Calculated properties

formula	space group	system	theory	calculated bandgap energy [eV]
monoclinic Y$_{2}$Co$_{2}$CAl$_{2}$	C2/m	on the lattice of Y2Co2CSn2	DFT (PBEsol)	0.00